When a P atom (bonded to 3 H, and to Ge of the surface) of intact adsorbed PH3 on bare Ge(100), with buckled dimers (p(2×2)) (coverage 0.78 per nm²) is calculated with r²SCAN ΔSCF on r²SCAN+rVV10 geometries (remark: not checked against measurements), the P 2p3/2 core-level shift with respect to P bound to 3 H atoms in gaseous PH3 is -0.50 eV, the P 2p3/2 binding-energy shift excluding final-state relaxation, relative to P coordinated to 3 H in gaseous PH3 is 2.47 eV and the final-state relaxation contribution to the P 2p3/2 chemical shift from phosphorus bonded to 3 hydrogen atoms in the free PH3 molecule is -2.97 eV.